gaseous F2 (name: fluorine) was studied in ωB97X-D3(BJ), where its F-F distance equals 1.380 Å.